DFT results

When Ta₃Mo₅ (space group Imm2) is calculated with PET-OMat-S (machine-learned potential), the bulk modulus is 231 GPa.
We ran BEEF-vdW on Co₂LiSi (space group Fm3̄m) and found that its bulk modulus is 173 GPa.
We ran MACE-MPA-0 (machine-learned potential) on Sc₄TiTe₃ (space group Pm3̄m) and found that its bulk modulus is 59 GPa.
When Sc₂Rh₄ZnAl (space group P4/mmm) is calculated with MACE-MPA-0 (machine-learned potential), the bulk modulus is 164 GPa.
We ran PET-OMAD-S (machine-learned potential) on Sr₂MgAg₄Ga₃ (space group P4̄m2) and found that its bulk modulus is 56 GPa.
When Ti4CoCu3 (space group I4mm) is calculated with SevenNet-l3i5 (machine-learned potential), the bulk modulus is 146 GPa.
We ran MACE-MPA-0 (machine-learned potential) on PbGe₂Se₂Te (space group P3m1) and found that its bulk modulus is 31 GPa.
We ran SevenNet-l3i5 (machine-learned potential) on CaRhS₃ (space group Cmcm) (remark: doubtful: it relaxed to a cell whose proportions differ from the given one's by over 8%) and found that its bulk modulus is 75 GPa.
When FeCo₂Pt₅Ni₂ (space group P2/m) is calculated with EAM (force field), the bulk modulus is 221 GPa.
When MnMo₃Ga₄ (space group P4/mmm) is calculated with PET-OMat-S (machine-learned potential) (remark: not the ground state), the bulk modulus is 136 GPa.
We ran MACE-MPA-0 (machine-learned potential) on ordered AlAs₀.₅Sb₀.₅ (space group Aem2) and found that its bulk modulus is 62 GPa.
We ran PET-OMAD-S (machine-learned potential) on RbSbSeTe (space group R3m) and found that its bulk modulus is 29 GPa.
When Mo₃Ru₂Cu₃ (space group R32) is calculated with HISS, the bulk modulus is 229 GPa.
When Fe2CuAlC (space group P4/mmm) is calculated with LDA, the bulk modulus is 242 GPa.
We ran SevenNet-0+D3(BJ) (machine-learned potential) on Ga₄Al₃As₇ (space group C2) (C2 ordering, 62% unlike pairs) and found that its bulk modulus is 68 GPa.
We ran GGA-PBEsol on YNiSb (space group F4̄3m) and found that its bulk modulus is 102 GPa.
When Y2Pt3PdSn2 (space group P3m1) (on the lattice of Y2Pt3PdGa2) is calculated with GGA-PBEsol, the bulk modulus is 198 GPa.
We ran PET-OMat-S+D3(BJ) (machine-learned potential) on Ba₂Cu₄Sn₂SeS₅Te₂ (space group P1) and found that its bulk modulus is 38 GPa.
We ran PET-OMat-S (machine-learned potential) on Cu₄AgAl₅ (space group P4/mmm) and found that its bulk modulus is 106 GPa.
We ran LDA on Fe₂Co₂Sn (space group R3̄m) and found that its bulk modulus is 206 GPa.
We ran r²SCAN on Au2Cu3NiIn2 (space group Amm2) and found that its bulk modulus is 133 GPa.
When TiSe5 (space group Cmcm) is calculated with rev-vdW-DF2, the bulk modulus is 30 GPa.
When TaMnCoAl (space group F4̄3m) is calculated with GAM, the bulk modulus is 207 GPa.
We ran GGA-PBEsol on fluorite-type AuGa₂ and found that its bulk modulus is 87 GPa.